Calculated properties

Formula, System, Theory, Remark, Result
gaseous C2F5Cl, name: chloropentafluoroethane, ωB97M-V//ωB97X-D3(BJ), not checked against measurements, adiabatic electron affinity (the anion is much stretched) 0.60 eV; anion vertical detachment energy (the anion is much stretched) 3.22 eV
gaseous SOF4, name: thionyl tetrafluoride, ωB97M-V//ωB97X-D3(BJ), -, adiabatic electron affinity 2.40 eV
gaseous NbF2Cl2, name: dichlorodifluoroniobium, r2SCAN-D4//ωB97X-D3(BJ), not checked against measurements; a ground state's spin is unsure, adiabatic electron affinity 1.74 eV; anion vertical detachment energy 2.32 eV
gaseous GeCl2(O2CH), name: dichloro(formato)germanium, ωB97M-V//ωB97X-D3(BJ), not checked against measurements, adiabatic electron affinity (the anion is rearranged) 3.98 eV
gaseous SnMe2(GeH3), name: (germyl)dimethyltin, ωB97M-V//ωB97X-D3(BJ), not checked against measurements, adiabatic electron affinity 2.02 eV
gaseous SiF4(thf), name: tetrafluoro(tetrahydrofuran)silicon, PBE0-D3(BJ)//ωB97X-D3(BJ), not checked against measurements; the ion is at best metastable; a dipole-bound anion wouldn't show in this basis, adiabatic electron affinity (the anion is in loosely held pieces) -0.12 eV
gaseous InMe(PH3), name: methyl(phosphine)indium, ωB97M-V//ωB97X-D3(BJ), not checked against measurements; more diffuse functions might bind the anion more, adiabatic electron affinity 0.02 eV; anion vertical detachment energy 0.09 eV
gaseous HfF3(NMe3), name: trifluoro(trimethylamine)hafnium, ωB97M-V//ωB97X-D3(BJ), not checked against measurements, adiabatic electron affinity 0.47 eV
gaseous As(CF3)3, name: tris(trifluoromethyl)arsine, ωB97M-V//ωB97X-D3(BJ), not checked against measurements, adiabatic electron affinity 0.87 eV; anion vertical detachment energy 2.93 eV
gaseous Rh(EtCp)2, name: bis(ethylcyclopentadienyl)rhodium, B2GP-PLYP-D3(BJ)//ωB97X-D3(BJ), not checked against measurements; a ground state's spin is unsure, adiabatic electron affinity -0.01 eV; anion vertical detachment energy 0.77 eV
gaseous Ta(NH2)4, name: tetraamidotantalum, PBE0-D3(BJ)//ωB97X-D3(BJ), not checked against measurements; the ion is at best metastable, adiabatic electron affinity -0.42 eV; anion vertical detachment energy 0.43 eV
gaseous MgCpH, name: (cyclopentadienyl)hydridomagnesium, PBE0-D3(BJ)//ωB97X-D3(BJ), not checked against measurements; more diffuse functions might bind the anion more; the ion is at best metastable, adiabatic electron affinity -0.08 eV; anion vertical detachment energy 0.32 eV
gaseous SMe, name: methanethiyl radical, PBE0-D3(BJ)//ωB97X-D3(BJ), this method's mean absolute error is over its lab check's limit, adiabatic electron affinity 1.69 eV
gaseous MoI4, name: molybdenum tetraiodide, ωB97M-V//ωB97X-D3(BJ), not checked against measurements, adiabatic electron affinity 3.29 eV
gaseous C2H3Cl, name: chloroethylene, r2SCAN-D4//ωB97X-D3(BJ), not checked against measurements; the ion is at best metastable, adiabatic electron affinity (the anion is in loosely held pieces) 0.03 eV
gaseous ZnH(NHtBu), name: (tert-butylamido)hydridozinc, PBE0-D3(BJ)//ωB97X-D3(BJ), not checked against measurements; the ion is at best metastable, adiabatic electron affinity -0.24 eV; anion vertical detachment energy 0.54 eV
gaseous BMe2(NSi2H6), name: (disilylamino)dimethylborane, B2GP-PLYP-D3(BJ)//ωB97X-D3(BJ), not checked against measurements; the ion is at best metastable, adiabatic electron affinity -0.85 eV; anion vertical detachment energy 0.71 eV
gaseous CuCl(NCMe), name: (acetonitrile)chlorocopper, B2GP-PLYP-D3(BJ)//ωB97X-D3(BJ), not checked against measurements, adiabatic electron affinity 0.35 eV; anion vertical detachment energy 1.37 eV
gaseous NbO(OH), name: hydroxooxoniobium, B2GP-PLYP-D3(BJ)//ωB97X-D3(BJ), not checked against measurements; a ground state's spin is unsure, adiabatic electron affinity 0.99 eV; anion vertical detachment energy 1.15 eV
gaseous SnH(NH2)3, name: triamidohydridotin, CCSD(T)//ωB97X-D3(BJ), not checked against measurements; the ion is at best metastable, adiabatic electron affinity -0.11 eV; anion vertical detachment energy 1.30 eV
gaseous AlMe(OMe)2, name: dimethoxo(methyl)aluminium, ωB97M-V//ωB97X-D3(BJ), not checked against measurements; the ion is at best metastable, adiabatic electron affinity -0.17 eV; anion vertical detachment energy 0.78 eV
gaseous Si(CF3)Cl3, name: trichloro(trifluoromethyl)silane, B2GP-PLYP-D3(BJ)//ωB97X-D3(BJ), -, adiabatic electron affinity 0.84 eV
gaseous Ru(EtCp)Me, name: (ethylcyclopentadienyl)(methyl)ruthenium, B2GP-PLYP-D3(BJ)//ωB97X-D3(BJ), not checked against measurements; a ground state's spin is unsure, adiabatic electron affinity 0.32 eV; anion vertical detachment energy 0.63 eV
gaseous HfCp2(OMe), name: bis(cyclopentadienyl)(methoxo)hafnium, PBE0-D3(BJ)//ωB97X-D3(BJ), not checked against measurements; more diffuse functions might bind the anion more; the ion is at best metastable, adiabatic electron affinity -0.02 eV; anion vertical detachment energy 0.05 eV